Simulation summary

formula  symmetry  system  functional  remark  lowest optical phonon frequency at Γ (imaginary shown as negative) [1/cm]
half-Heusler YPdBi  F-43m  -  PBEsol  -  131.4
KMgSb  #129  -  PBEsol  -  76.00
MnFe2Co8Ni  #35  -  MEAM (force field)  -  137.2
wurtzite BP  #186  -3% axial strain in the [11-20] direction  GFN1-xTB (tight binding)  -  190.9
SnPbSi2O8  #47  -  MACE-MPA-0 (machine-learned potential)  -  91.08
hcp Tl  -  biaxial ε∥ = +0.5%, (0001) plane  PBE  doubtful: the k-mesh, or the interpolation on it, may be too coarse  30.86
ordered Sc0.6In0.4N  #139  -  PET-OMAD-S (machine-learned potential)  -  104.2
Cd2Zn6S7Se  #8  -  PET-MAD-S 1.6 (machine-learned potential)  -  39.93
NiAgCuIn  #47  -  vdW-DF-cx  -  85.68
B20 CoGe  P213  at 8 GPa  LDA  -  154.7
ordered NbAs0.5P0.5  #44  -  PET-MAD-S 1.6 (machine-learned potential)  -  158.1
D03 Fe3Si  -  -  MACE-MPA-0 (machine-learned potential)  -  191.6